MgZn2-type Os2Lu, r2SCAN structure by PBEsol + Boltzmann transport with a constant relaxation time (remark: the same calculation in r2SCAN missed its lab check on Hall coefficients for a constant mean free path; a component's sign depends on the scattering that is assumed; so anisotropic that a polycrystal's value can lie far from the mean) => ordinary weak-field Hall coefficient at 295 K (negative if electron-like) (field along a) 1.11 ×10⁻¹⁰ m³/C, ordinary weak-field Hall coefficient at 295 K (negative if electron-like) (field along c) -1.67 ×10⁻¹⁰ m³/C, ordinary weak-field Hall coefficient at 295 K (negative if electron-like) (averaged over directions) 0.184 ×10⁻¹⁰ m³/C
CsCl-type RuSc, r2SCAN structure by HSE06 + Boltzmann transport with a constant mean free path (remark: the same calculation in r2SCAN missed its lab check) => ordinary weak-field Hall coefficient at 295 K (negative if electron-like) 0.629 ×10⁻¹⁰ m³/C
Cu5Pd5B2 (space group F-43m), r2SCAN structure by HSE06 + Boltzmann transport with a constant relaxation time (remark: the same calculation in r2SCAN missed its lab check on Hall coefficients for a constant mean free path; may not be converged) => ordinary weak-field Hall coefficient at 295 K (negative if electron-like) -6.46 ×10⁻¹⁰ m³/C
Rh2CaP2 (space group I4/mmm), r2SCAN structure by PBEsol + Boltzmann transport with a constant relaxation time (remark: the same calculation in r2SCAN missed its lab check on Hall coefficients for a constant mean free path; so anisotropic that a polycrystal's value can lie far from the mean) => ordinary weak-field Hall coefficient at 295 K (negative if electron-like) (field along a) 0.605 ×10⁻¹⁰ m³/C, ordinary weak-field Hall coefficient at 295 K (negative if electron-like) (field along c) 4.27 ×10⁻¹⁰ m³/C, ordinary weak-field Hall coefficient at 295 K (negative if electron-like) (averaged over directions) 1.83 ×10⁻¹⁰ m³/C